Simulation summary

PBE0-D3(BJ)//ωB97X-D3(BJ) run on CF + Br⁺ + 2e⁻ channel in the electron ionization of gas-phase CFBr finished: thermochemical threshold Eth(0 K) = 14.51 eV